wurtzite GaN (P63mc), interstitial Ti, charge +3, spin 1/2, about Cs symmetry, nucleus: Ga with 4 N at 1.93 to 2.10 Å, 6.31 Å from the atom with the most spin by r2SCAN on HSE06 geometries (remark: rough, as it's sensitive to the k-mesh; the isotropic part lacks core polarization; in a test radical the isotropic part was over 25% off the all-electron value) -> isotropic ⁶⁹Ga hyperfine coupling a 6.88 MHz, axial ⁶⁹Ga hyperfine coupling b (A∥ = a + 2b) 0.51 MHz